First-principles data

CdHgRu4P2 (C2/m, monoclinic), periodic 2/2 multilayer by LDA → average DOS within approximately ±0.4 eV of the Fermi level 0.699 states/eV per atom
TaPd3 (Pmmn, orthorhombic) by r2SCAN → average DOS within approximately ±0.4 eV of the Fermi level 0.492 states/eV per atom
Ti2Ni2SiGe (Pmc21, orthorhombic), periodic 4/4 multilayer by PET-OMat-S (machine-learned potential) → ΔE_f -0.74 eV per atom
TaTiNb4Mo6 (Cmmm, orthorhombic), periodic 1/1 multilayer by r2SCAN → average DOS within approximately ±0.4 eV of the Fermi level 0.872 states/eV per atom